{"compound": "Ca2In4S5O3", "space_group": "Cm", "method": "PBEsol", "remark": "doubtful: the cell and its end members may not have kept one structure", "formation energy referenced to the Fd-3m phases of CaIn2O4 and CaIn2S4 [meV/atom]": 50.66}
{"compound": "Ca2In4SO7", "space_group": "R3m", "method": "HSE06", "remark": "doubtful: it includes the strain energy of another functional's geometry", "formation energy referenced to the Fd-3m phases of CaIn2O4 and CaIn2S4 [meV/atom]": 54.03}